DFT results

Within DFT-r2SCAN, Se on O's site in B-Nb2O5 in C2/c (on the 8f site with 2 Nb neighbours at a mean 1.94 Å) is found to have a net atomic charge of Se from Bader analysis, defect charge state +6 of 2.15 e, a net atomic charge of Se from Bader analysis, defect charge state +5 of 1.63 e, a net atomic charge of Se from Bader analysis, defect charge state +4 of 1.25 e, a net atomic charge of Se from Bader analysis, defect charge state +2 of 0.21 e and a net atomic charge of Se from Bader analysis, defect charge state 0 of -0.57 e.